Computed values

| Compound | Space group | Method | Remark | Mean Ru–neighbor distance (12 nearest neighbors) [Å] | Mean Fe–neighbor distance (12 nearest neighbors) [Å] |
|---|---|---|---|---|---|
| FeRu3Pt8 | C2/m | PBEsol | not the ground state | 2.690 | 2.689 |